Calculated properties

formula & space group & case & method & d_max from Ba to its first coordination shell [Å] & strain perpendicular to the (001) plane [%] \\
\hline
BaIn2 & Imma & -0.75% biaxial strain in the (001) plane & r2SCAN & 4.376 & 0.635 \\